Computed values

| Formula | Symmetry | System | Method | Remark | Electron affinity χ [eV] |
|---|---|---|---|---|---|
| triclinic strontium cobalt tungstate(001) | P-1, #2 | terminated by half a plane of Co, with O beneath, from the bulk band edges | r²SCAN+U | - | 1.90 |
| monoclinic Bi6 Mg1 O16 S2(001) | C2, #5 | terminated by half a plane of O, with O beneath, from the bulk band edges | HSE06 | - | 3.31 |
| trigonal Ba3 Hf1 O9 Sn2(01-12) | P-3m1, #164 | terminated by half a plane of O, with BaSnO, 2 O and BaHfO beneath, from the bulk band edges | HSE06 | - | 2.38 |
| orthorhombic O5 Si1 Zn2(100) | Imm2, #44 | terminated by 2 Zn, with 2 O beneath, from the bulk band edges | r2SCAN | - | 3.93 |
| orthorhombic lanthanum yttrium oxide(011) | Ibca, #73 | O-terminated, with Y beneath, from the bulk band edges | HSE06 | - | 0.20 |
| orthorhombic Ag1 As1 Na2(001) | Cmcm, #63 | terminated by half a plane of Na2As, with Ag beneath, from the bulk band edges | HSE06 | - | 2.49 |
| double perovskite NaPr2IrO6(010) | - | O-terminated, with O beneath, from the bulk band edges | HSE06 | 4f levels left out | 3.98 |
| ruarsite (RuAsS) | - | (010) face, AsS-terminated, with 2 Ru beneath, from the bulk band edges | r2SCAN | - | 4.42 |
| hexagonal H13 Li1 Mg4 Os2(0001) | P63/mmc, #194 | MgH3-terminated, with Os beneath, from the bulk band edges | r2SCAN | - | 1.65 |
| orthorhombic Nb2 Pd3 S8(100) | Pbam, #55 | S-terminated, with Pd, S, S, Nb and S beneath, from the bulk band edges | HSE06 | - | 4.76 |
| orthorhombic Mg3 S2 Se1(103) | Immm, #71 | Mg3 S2 Se1-terminated, with Mg3 S2 Se1 beneath, from the bulk band edges | r2SCAN | - | 2.38 |
| orthorhombic O4 Sn1 V1(110) | Cmmm, #65 | O-terminated, with Sn beneath, from the bulk band edges | HSE06 | - | 5.95 |
| trigonal In1 O8 Sc1 W2(10-12) | P-3m1, #164 | terminated by half a plane of O, with O beneath, from the bulk band edges | r²SCAN+U | - | 3.28 |
| hexagonal B1 Ba1 F2 Ga1 O3(10-12) | P63/m, #176 | terminated by F (out of OF), with O (out of OF) and F beneath, from the bulk band edges | HSE06 | - | 1.74 |
| Sr5SeS4 | C2/m | (31-2) surface, ending in Sr5SeS4 over Sr5SeS4, from the bulk band edges | HSE06 | - | 1.81 |
| rhombohedral B6 Ba2 Mg1 O12(10-11) | R-3, #148 | O-terminated, with O and 2 B beneath, from the bulk band edges | r2SCAN | - | 0.93 |